Na₂CdSnS₄ (space group I4̄), (100) surface; r²SCAN; E_vac − E_VBM: 6.13 eV